DFT (r2SCAN) predicts that ZnB2O4 (zinc metaborate) [#82] has a net magnetic moment μ of 0.00 Bohr magnetons per atom.
DFT (r2SCAN) gives Ti7CuC6N2 [#225] a net magnetic moment μ of 0.00 Bohr magnetons per atom.
DFT (r2SCAN) predicts that Pd5Cu2Ge [#55] has a net magnetic moment μ of 0.00 Bohr magnetons per atom.
PBE0 gives Ca18Mg5PtO24 [#1] a net magnetic moment μ of 0.00 Bohr magnetons per atom.
DFT (r2SCAN) gives Ba15V32Sb2O83(SeO3)15 [P1] a net magnetic moment μ of 0.00 Bohr magnetons per atom.
DFT (r2SCAN) gives Hf26C [#229] (remark: the magnetic order is undecided) a net magnetic moment μ of 0.03 Bohr magnetons per atom.
r2SCAN+rVV10 predicts that VMnP [#129] has a net magnetic moment μ of 0.00 Bohr magnetons per atom.
DFT (r2SCAN) gives ullmannite-type BiIrSe a net magnetic moment μ of 0.00 Bohr magnetons per atom.
r2SCAN+rVV10 predicts that CsRbSe2 [P-62m] has a net magnetic moment μ of 0.00 Bohr magnetons per atom.
r2SCAN+rVV10 gives alpha-LiSiON a net magnetic moment μ of 0.00 Bohr magnetons per atom.
DFT (r2SCAN) gives KSc(CO3)2 [#148] a net magnetic moment μ of 0.00 Bohr magnetons per atom.
r2SCAN+rVV10 predicts that RaSr2Ge2Si2Se [#108] has a net magnetic moment μ of 0.00 Bohr magnetons per atom.
DFT (LDA) gives YPd6Sn [#225] a net magnetic moment μ of 0.00 Bohr magnetons per atom.
DFT-PBEsol predicts that Pd13Be11Zn2 [#65] has a net magnetic moment μ of 0.00 Bohr magnetons per atom.
DFT (r2SCAN) gives BaLaSiO3N [#62] a net magnetic moment μ of 0.00 Bohr magnetons per atom.
DFT (r2SCAN) predicts that Zr4Ni2In5 [#10] has a net magnetic moment μ of 0.00 Bohr magnetons per atom.
DFT (r2SCAN) gives OsSi4P4 [#1] a net magnetic moment μ of 0.00 Bohr magnetons per atom.
hybrid DFT (HSE06) gives Mg3HfTa6O20 [#35] a net magnetic moment μ of 0.00 Bohr magnetons per atom.
DFT (r2SCAN) gives Ta2CSe [#156] a net magnetic moment μ of 0.00 Bohr magnetons per atom.
DFT (r2SCAN) predicts that Ta4WGe3 [#140] has a net magnetic moment μ of 0.00 Bohr magnetons per atom.
hybrid DFT (HSE06) gives HfTaO3N [#4] a net magnetic moment μ of 0.00 Bohr magnetons per atom.
DFT (r2SCAN) gives Si3C3H4 [C2221] a net magnetic moment μ of 0.00 Bohr magnetons per atom.
r2SCAN+rVV10 gives CsV8MoSn6Sb5 [Cmmm] a net magnetic moment μ of 0.00 Bohr magnetons per atom.
r2SCAN+rVV10 predicts that PbGaF7 [#4] has a net magnetic moment μ of 0.00 Bohr magnetons per atom.
r2SCAN+rVV10 gives Zn3Al2Sn3As8 [I-43m] a net magnetic moment μ of 0.00 Bohr magnetons per atom.
hybrid DFT (HSE06) gives RbCa2Mo2O8(OH)·H2O [#1] a net magnetic moment μ of 0.00 Bohr magnetons per atom.
hybrid DFT (HSE06) predicts that wurtzite-stannite Cu2MgSiSe4 has a net magnetic moment μ of 0.00 Bohr magnetons per atom.
r2SCAN+rVV10 predicts that CdBeTe2 [#156] has a net magnetic moment μ of 0.00 Bohr magnetons per atom.
DFT (r2SCAN) gives V2Pd2N [#166] a net magnetic moment μ of 0.00 Bohr magnetons per atom.
r2SCAN+rVV10 predicts that Ac4SbSi2O8Br [#11] has a net magnetic moment μ of 0.00 Bohr magnetons per atom.
DFT (r2SCAN) predicts that LiTa5Os4 [#12] has a net magnetic moment μ of 0.00 Bohr magnetons per atom.
r2SCAN+rVV10 predicts that Sc5N4 [#166] has a net magnetic moment μ of 0.00 Bohr magnetons per atom.